Rb2UCl4F2 [C2/m] was studied in r2SCAN+U, where its m*_DOS (electrons) equals 19 m_0, its conduction band effective density of states Nc at 300 K equals 2.1e+21 per cm³, its separation between the lowest conduction band and the next one of the same spin equals 0.00 eV, its E_CBM(opposite spin) − E_CBM equals 0.66 eV, its mh equals 12 m_0 and its hole DOS effective mass equals 5.7 m_0.
CsDy2CuS4 [Cmcm] was studied in r2SCAN meta-GGA, where its m*_DOS (electrons) equals 0.82 m_0, its conduction band effective density of states Nc at 300 K equals 1.9e+19 per cm³, its energy offset of the second conduction band from the first equals 0.03 eV, its mh equals 2.1 m_0, its hole DOS effective mass equals 3.8 m_0 and its effective density of states in the valence band at 300 K equals 1.8e+20 per cm³.
Within r2SCAN meta-GGA, Cs2HgZn2H6 [P-1] is found to have a m*_DOS (electrons) of 0.84 m_0, a conduction band effective density of states Nc at 300 K of 1.9e+19 per cm³, an energy offset of the second conduction band from the first of 0.88 eV, a mh of 0.88 m_0, a hole DOS effective mass of 1.3 m_0 and an effective density of states in the valence band at 300 K of 3.9e+19 per cm³.
LiZnFeF6 [P321] was studied in r2SCAN+U, where its m*_DOS (electrons) equals 34 m_0, its conduction band effective density of states Nc at 300 K equals 5e+21 per cm³, its separation between the lowest conduction band and the next one of the same spin equals 0.00 eV, its mh equals 10 m_0, its hole DOS effective mass equals 13 m_0 and its effective density of states in the valence band at 300 K equals 1.1e+21 per cm³.